Simulation summary

Ge₄SiSn₃ [P4̄3m]; PET-OMat-S (machine-learned potential); volume: 27.8 Å³ per atom